DFT results

DFT (r2SCAN) run on amorphous Ga-Zn-O with Ga:Zn = 5:1, O atom (bonded to 2 Ga; 3.14 Å from the defect) at an O vacancy holding one H (charge -1; as H on metal; the missing O was bonded to 3 Ga; nearest metals Ga at 1.5 Å, Ga at 1.7 Å, Ga at 1.9 Å, Ga at 3.3 Å and Ga at 3.5 Å) (remark: such values missed their lab check; a learned potential made the glass; metals trap two of the electrons, and in HSE06 such forms are almost never as stable as charge +1; the sign means little, as η is near 1) finished: quadrupole coupling C_Q of ¹⁷O = -5.08 MHz, field-gradient asymmetry η = 0.91
DFT (r2SCAN) run on amorphous InGaZnO4 of low density (4.75 g/cm³), Zn atom (bonded to 4 O; to 3 O without the defect; 3.01 Å from the defect) at interstitial H (charge +1; as a hydroxyl; nearest metals In at 2.6 Å, In at 2.7 Å, Zn at 3.0 Å, Zn at 3.6 Å and Zn at 3.8 Å) (remark: such values missed their lab check; a learned potential made the glass) finished: quadrupole coupling C_Q of ⁶⁷Zn = -45.1 MHz, field-gradient asymmetry η = 0.29
r²SCAN molecular dynamics run on α-cristobalite SiO2(101) with 4.9 single silanols per nm², then modified (added HCl: 0.6 per nm²), recoil ejection of Cl from the surface, Cl atom 1.59 Å below the topmost atom, with 1 Cl-Si bond to the surface, 6.793 eV recoil along the outward surface normal, 1.63 nm² cell, 0 K, single trajectory finished: greatest force pulling the Cl back = 3.32 eV/Å, rise of the Cl at the greatest force = 0.60 Å, angle of its flight from the normal (as the Cl comes clear) = 11 degrees, kinetic energy of its lateral motion (as the Cl comes clear) = 0.03 eV, kinetic energy of the slab (as the Cl comes clear) = 0.48 eV, largest displacement in the slab (as the Cl comes clear) = 1.91 Å
HSE06 on r²SCAN geometries run on 4H-SiC (P63mc) with Ge on 2.78% of the C sites (1.3×10²¹ cm⁻³), periodic array of neutral dopants, site beside 4 Si (quasi-cubic), at the undoped r2SCAN lattice, site symmetry 3m, no spin-orbit coupling (remark: not checked against measurements; another form is close in energy, and other methods may prefer it; the valence band edge is ill-defined) finished: calculated mean energy of the second-lowest Ge p level in the gap (above the valence band edge) = 0.580 eV, calculated bottom of the second-lowest Ge p level in the gap (above the valence band edge) = 0.490 eV, calculated top of the second-lowest Ge p level in the gap (above the valence band edge) = 0.710 eV, filling of the second-lowest Ge p level in the gap = 100 %, share on Ge of the second-lowest Ge p level in the gap = 27 %
r²SCAN+rVV10 run on M-phase (P21/c) HfO2 (001) film with 4 layers of metal ions and vacuum on both sides, 2 F in place of one O, substitution density 2 per 26 Å² on each surface (remark: not checked against measurements) finished: mean bond length of F bound to 1 cation (at the surface) = 1.89 Å, mean Bader charge of F bound to 1 cation (at the surface) = -0.65 e, mean bond length of F bound to 2 cations (at the surface) = 2.08 Å, mean Bader charge of F bound to 2 cations (at the surface) = -0.73 e, mean bond length of O bound to 3 cations (at the surface) = 2.08 Å, mean Bader charge of O bound to 3 cations (at the surface) = -1.30 e
detailed balance with unit sticking on rev-vdW-DF2 run on SiCl4* on Co/Si-terminated CoSi(100) (remark: this method missed its lab check on binding energies) finished: log10 of the desorption rate constant in s⁻¹ (200 °C) = 9.9, log10 of the desorption rate constant in s⁻¹ (300 °C) = 10.9, log10 of the desorption rate constant in s⁻¹ (400 °C) = 11.5
B2GP-PLYP-D3(BJ)//ωB97X-D3(BJ) run on gaseous RhH(CO), name: carbonylhydridorhodium (remark: not checked against measurements) finished: vertical ionization energy = 8.39 eV, adiabatic ionization energy = 8.34 eV, adiabatic electron affinity = 1.34 eV, anion vertical detachment energy = 2.47 eV
HSE06 on r²SCAN geometries run on C (Fd-3m), slip by 1/2[1-10] on (111), in the shuffle set, with 2×10²⁰ free electrons per cm³ (remark: not checked against measurements) finished: unstable stacking fault energy (also relaxed sideways) = 9521 mJ/m²
RPBE run on HBr adsorbed on the bare (111) facet of Pd, coverage 0.95 per nm², reacted: split into Br (on Pd) and H (on Pd), 1 Br-H bond opened finished: shortest bond from adsorbate Br to surface Pd = 2.59 Å
transition-state theory on rev-vdW-DF2//r²SCAN+rVV10 run on bare W(110), reaction HfCp2Cl2 → Hf(C5H5)2Cl* + Cl* (HfCp2Cl2 = dichlorobis(cyclopentadienyl)hafnium) at a full inhibitor layer of acetic acid (bound by AcOH → C2H3O2* + ½ H2; 7.4 per nm²), 1.48 nm² cell, gas at 10 Pa (remark: not checked against measurements; from a constrained structure, not a true saddle; with estimated vibrations) finished: log10 of the rate constant of the reaction from the adsorbed state in s⁻¹ (250 °C) = -49.3
RPBE//rev-vdW-DF2 run on the reaction CH2C(C)CH2* → CH2C(C)CH* + H* on Ru(10-15) finished: activation barrier from the adsorbed reactant = 1.26 eV
DFT (r2SCAN) run on SnO2 (P42/mnm) heavily doped with S to 1.7×10²¹ cm⁻³ (3.12% substitution of O), periodic array of neutral dopants, at the undoped r2SCAN lattice, site symmetry m, no spin-orbit coupling (remark: not checked against measurements; another form is close in energy, and other methods may prefer it; the valence band edge is ill-defined) finished: shift on doping of the lowest level into which the valence band edge splits = -0.171 eV, spectral weight of the lowest level into which the valence band edge splits = 68 %, shift on doping of the second-lowest level into which the valence band edge splits = 0.387 eV, spectral weight of the second-lowest level into which the valence band edge splits = 23 %
LC-ωPBE-D3(BJ)/SMD//B3LYP-D4 run on aqueous cleavage of the Si-O bond of Si(OSiH3)2(CH3)-OSiH3 (a cluster model of a low-k organosilicate) by water (helped by F⁻), 3 additional explicit waters, etchant concentration 1 mol/L, direct mechanism with no adduct formation, alternative to the lowest-energy path located (remark: this method missed its lab check) finished: Gibbs energy barrier at 25 °C (largest rise from the reactants or any minimum reached first) = 116.0 kJ/mol
PBEsol on r²SCAN geometries run on TiN(001)/a-HfO2/a-SiO2/TiN(001) with 1.7 nm⁻² of excess O, Al on Ti's site (in the electrode's outer plane against the amorphous HfO2; nearest its centre are Al at 0.0 Å, O at 1.9 Å and N at 2.0 Å) in a stack (remark: atoms' shifts narrowly missed their lab check; one small model of the interface) finished: initial-state O 1s binding-energy shift caused by the defect (one atom 1.9 Å from the defect's centre) = -0.14 eV, initial-state N 1s binding-energy shift caused by the defect (one atom 2.0 Å from the defect's centre) = -0.32 eV, initial-state N 1s binding-energy shift caused by the defect (mean over 3 atoms 2.1 Å from the defect's centre, the lower in value of 2 sorts there) = -0.28 eV, initial-state N 1s binding-energy shift caused by the defect (one atom 2.1 Å from the defect's centre, the higher in value of 2 sorts there) = -0.24 eV, initial-state Ti 2p binding-energy shift caused by the defect (one atom 2.9 Å from the defect's centre) = 0.00 eV, initial-state Ti 2p binding-energy shift caused by the defect (mean over 4 atoms 3.0 Å from the defect's centre, the lower in value of 2 sorts there) = 0.01 eV
transition-state theory on optB88-vdW//r²SCAN+rVV10 run on a-Al2O3 (7.2 OH/nm²), reaction [C6H6N]* + Mo(C6H6)2 → [C6H6N]Mo(C6H6)* + C6H6 at a full inhibitor layer of aniline (bound by aniline + OH* → C6H6N* + H2O; 4.5 per nm²), in-plane cell area 1.11 nm², pressure of the gas 10 Pa (remark: not checked against measurements; one patch of a glass that a learned potential made; the slab has a lower form; with estimated vibrations) finished: Arrhenius activation energy of desorption of the gaseous product (250 °C) = 0.33 eV, log10 of the rate constant of desorption of the gaseous product in s⁻¹ (250 °C) = 11.9
r²SCAN+rVV10 run on 2L WS2 (R-type, AbA BcB → AbA CaC sliding), ε_biaxial = +2%, registry given bottom first, anions in caps (remark: not checked against measurements) finished: lattice constant (fixed at the lone layer's with this strain) = 3.237 Å, change in the electrostatic potential step (vacuum above minus below) = 118.1 mV, switchable 2D polarization (half the magnitude of the change in the vertical dipole per area) = 0.523 pC/m, interlayer binding energy = 20.99 meV/Å², sliding barrier = 14.93 meV per unit cell, sliding barrier per area = 1.645 meV/Å²